First-principles data

* hexagonal EuPd3Al2 (P6/mmm), 151Eu Mössbauer spectrum: DFT (r2SCAN) Eu isomer shift δ (vs. EuF3) -7.9 mm/s, Eu Mössbauer quadrupole coupling constant e²qQ 6.14 mm/s, Eu-site Vzz 4.88 ×10²¹ V/m², ηQ(Eu) 0.00
* hexagonal EuAuAs (P6_3/mmc), 151Eu Mössbauer spectrum: DFT (r2SCAN) Eu isomer shift δ (vs. EuF3) -11.4 mm/s, Eu Mössbauer quadrupole coupling constant e²qQ -0.46 mm/s, Eu-site Vzz -0.37 ×10²¹ V/m², ηQ(Eu) 0.00
* EuPt4Hg (F-43m), 151Eu Mössbauer spectrum: DFT (r2SCAN) Eu isomer shift δ (vs. EuF3) -6.0 mm/s
* orthorhombic KEuMnO3 (Cmcm), 151Eu Mössbauer spectrum: DFT (r2SCAN) Eu isomer shift δ (vs. EuF3) -1.9 mm/s
* orthorhombic BaEuAg2 (Pmn2_1), 151Eu Mössbauer spectrum: DFT (r2SCAN) Eu isomer shift δ (vs. EuF3) -7.4 mm/s, Eu Mössbauer quadrupole coupling constant e²qQ 8.71 mm/s, Eu-site Vzz 6.93 ×10²¹ V/m², ηQ(Eu) 0.50
* monoclinic K2EuSiSe5 (P2_1/c), 151Eu Mössbauer spectrum: r2SCAN+rVV10 Eu isomer shift δ (vs. EuF3) -12.5 mm/s, Eu Mössbauer quadrupole coupling constant e²qQ -9.78 mm/s, Eu-site Vzz -7.78 ×10²¹ V/m², ηQ(Eu) 0.49
* orthorhombic EuCuSn2 (Cmcm), 151Eu Mössbauer spectrum: DFT (r2SCAN) Eu isomer shift δ (vs. EuF3) -11.2 mm/s, Eu Mössbauer quadrupole coupling constant e²qQ 4.97 mm/s, Eu-site Vzz 3.95 ×10²¹ V/m², ηQ(Eu) 0.68
* trigonal EuMg5Sb4 (P-3m1), 151Eu Mössbauer spectrum: r2SCAN+rVV10 Eu isomer shift δ (vs. EuF3) -11.7 mm/s, Eu Mössbauer quadrupole coupling constant e²qQ -0.56 mm/s, Eu-site Vzz -0.44 ×10²¹ V/m², ηQ(Eu) 0.00